Calculated properties

rhombohedral LaCuO₃ in R3̄c, -1% (0001) biaxial strain by MACE-MPA-0 (machine-learned potential) => energy relative to the unstrained cell 1.918 meV/atom, mean in-plane stress, positive in tension -2.603 GPa
Ir2Ni in P-3m1, +1.5% biaxial strain in the (11-20) plane by MACE-MPA-0 (machine-learned potential) => energy relative to the unstrained cell 10.46 meV/atom, mean in-plane stress, positive in tension 8.076 GPa
monoclinic BaIn₂O₄ in P2₁/m, (100)-plane biaxial strain: +1.6%, cell clamped out of plane by GGA-PBEsol => energy relative to the unstrained cell 5.281 meV/atom, mean in-plane stress, positive in tension 3.603 GPa
HfCoNiSi2 in Cccm, +2.4% biaxial strain in the (001) plane by MACE-MPA-0 (machine-learned potential) => energy relative to the unstrained cell 15.27 meV/atom, mean in-plane stress, positive in tension 7.274 GPa
hexagonal tungsten trioxide in P6/mmm, applied [11̄00]–[0001] shear of +1.12% by PET-OMat-S (machine-learned potential) => energy relative to the unstrained cell 0.364 meV/atom, shear stress 0.658 GPa
trigonal In₃AlP₂Sb₂ in P3m1, -0.5% (101̄0) biaxial strain by LAK => energy relative to the unstrained cell 0.398 meV/atom, mean in-plane stress, positive in tension -0.486 GPa
InAlAs2 in P3m1, -3% biaxial strain in the (11-20) plane by GGA-PBEsol => energy relative to the unstrained cell 17.18 meV/atom, mean in-plane stress, positive in tension -3.517 GPa
tetragonal FePt₃ in I4/mmm, +0.75% (001) biaxial strain by HSE (remark: doubtful) => energy relative to the unstrained cell 1.351 meV/atom, mean in-plane stress, positive in tension 2.010 GPa
orthorhombic Ba₂ZnBi₂ in Ibam, -1.2% strain applied along the [010] axis by r²SCAN => energy relative to the unstrained cell 1.192 meV/atom, uniaxial stress, positive in tension -0.775 GPa
rhombohedral Y₆IrO₁₂ in R3̄, uniaxially strained by +4.5% along [0001], zero transverse strain by MACE-MPA-0 (machine-learned potential) => energy relative to the unstrained cell 17.92 meV/atom, uniaxial stress, positive in tension 8.376 GPa
monoclinic Pt₄MgGa₅ in Cm, +2% strain applied along the [001] axis by CHGNet 0.3.0 (machine-learned potential) (remark: doubtful: it relaxed to a cell whose proportions differ from the given one's by over 8%) => energy relative to the unstrained cell 0.229 meV/atom, uniaxial stress, positive in tension 0.126 GPa
ZrCoSi in Pnma, +2.4% biaxial strain in the (010) plane by SevenNet-0 (machine-learned potential) => energy relative to the unstrained cell 8.748 meV/atom, mean in-plane stress, positive in tension 3.801 GPa